First-principles data

According to DFT-r2SCAN, Sc₂ZrPt₂ (space group P4/mbm) has a CIE 1976 lightness of 80, a redness (a*) of -2, a CIELAB b* (+ yellow, − blue) of 11 and a CIELAB chroma C* of 11.
At the DFT-r2SCAN level, ZnGa₁₂Al₇ (space group R3̄) shows a CIE 1976 lightness of 96, a redness (a*) of 0.00, a CIELAB b* (+ yellow, − blue) of 0.00 and a CIELAB chroma C* of 0.00.
According to DFT-r2SCAN, Hf₄SnPN₂ (space group P6̄m2) has a CIE 1976 lightness of 79, a redness (a*) of 0.00, a CIELAB b* (+ yellow, − blue) of -1 and a CIELAB chroma C* of 1.
According to DFT-r2SCAN, ScMg₃ (space group Pm3̄m) has a CIE 1976 lightness of 76, a redness (a*) of 4, a CIELAB b* (+ yellow, − blue) of -5 and a CIELAB chroma C* of 7.
At the DFT-r2SCAN level, TiVAl₆ (space group P4/mmm) shows a CIE 1976 lightness of 79, a redness (a*) of -4, a CIELAB b* (+ yellow, − blue) of 1 and a CIELAB chroma C* of 4.
According to DFT-r2SCAN, Cr₆RuSi (space group Pm3̄) has a CIE 1976 lightness of 81, a redness (a*) of 2, a CIELAB b* (+ yellow, − blue) of 0.00 and a CIELAB chroma C* of 2.
At the DFT-r2SCAN level, BaSrZnIn (space group F4̄3m) shows a CIE 1976 lightness of 83, a redness (a*) of -5, a CIELAB b* (+ yellow, − blue) of 0.00 and a CIELAB chroma C* of 5.
At the r²SCAN+rVV10 level, BaPd₄Bi₁₂ (space group Im3̄) shows a CIE 1976 lightness of 83, a redness (a*) of 3, a CIELAB b* (+ yellow, − blue) of 3 and a CIELAB chroma C* of 4.